According to HSE06 on r2SCAN geometries, an O atom (bonded to 3 Ga; 2.77 Å from the defect) at an O vacancy (charge +2; the missing O was bonded to 1 In and 2 Ga; nearest metals Ga at 2.1 Å, In at 2.2 Å, Ga at 2.4 Å, Zn at 3.0 Å and Ga at 3.0 Å) in non-crystalline InGaZnO4 formed by cooling at 270 kelvin per picosecond (remark: such values missed their lab check; a learned potential made the glass; includes a lasting rearrangement of the glass) has a quadrupole coupling C_Q of ¹⁷O of 6.83 MHz.